Calculated properties

| Compound | Symmetry | Case | Functional | Remark | Result | expt. |
|---|---|---|---|---|---|---|
| ZrTe2 | #164 | - | WC | - | DOS near E_F (about ±0.2 eV) 0.337 states/eV per atom; average Fermi velocity 5.614 10⁵ m/s | - |
| Hg2Mg | - | film with its surfaces parallel to the (001) planes, ≈14-Å-thick layer, indices in the ordered crystal's lattice basis | GGA-PBEsol | - | work function 4.12 eV | - |
| (1 1 0)-oriented beta-SiC surface | - | 4.7-Å-thick slab passivated with hydrogen | PBE0@PBE | - | calculated VBM–CBM gap 4.41 eV | bulk SiC (3C, F-43m): band gap = 2.36 eV (approximate) |
| (0 1 0)-oriented Ge5SSeTe3 surface | #8 | 6.2 Å thick film | DFT-LDA | - | valence band maximum below the vacuum level 5.18 eV | - |
| Ag2P2TeS5 | Cm | - | PET-OMat-S (machine-learned potential) | - | θ_D^el 161.5 K | - |
| (0 0 1)-oriented rock-salt PbTe surface | - | 9.7 Å thick film | DFT-LDA | - | E_vac − E_CBM 4.07 eV | PbTe (Fm-3m): electron affinity = 4.6 eV |
| (1 1 0)-oriented B2 MgAu surface | - | 4.6 Å thick film | GGA-PBEsol | - | work function 3.93 eV | - |
| (1 0 1)-oriented PtCoSi4 surface | #123 | 12.8 Å thick film | GGA-PBEsol | - | surface energy γ 1.25 J/m2 | - |
| ordered CdS0.75Te0.25 | #156 | Sb_S (site 2 of 3), site fraction 1/12 | WC | doubtful: the moment doesn't fit the electron count, so bands are partly filled on this k-mesh | total magnetic moment per cell 0.554 μ_B; maximum local spin moment 0.146 μ_B | - |
| (1 1 0)-oriented L10 NiCu surface | - | 15.7 Å thick film | r²SCAN | doubtful | DOS near E_F (about ±0.2 eV) 1.128 states/eV per atom | - |
| GdCuAl3 | I4mm | - | GGA-PBEsol | - | atomic volume 18.0 Å^3/atom | - |
| BiSnSbTe4 | #160 | ultrathin sheet, thickness 1 layer | DFT-LDA | - | E_vac − E_CBM 4.57 eV | - |
| (0001)-oriented alpha-quartz GeO2 surface | #152 | 7.7 Å thick film | DFT-LDA | - | calculated VBM–CBM gap 2.51 eV | bulk GeO2 (hexagonal, quartz type, P3121): band gap = 6.6 eV |
| AlAu2 | - | film with its surfaces parallel to the (001) planes, ~9 Å thick, outermost Au replaced by Ga | GGA-PBEsol | - | DOS near E_F (about ±0.2 eV) 0.330 states/eV per atom | - |
| TiO2 | #154 | - | r²SCAN | - | calculated VBM–CBM gap 3.87 eV | TiO2 (phase not stated): band gap = 3.2 eV |
| (0 1 0)-oriented ordered Hf0.5Ti0.5Si surface | #11 | 3.7 Å thick film | GGA-PBEsol | - | work function 4.23 eV | - |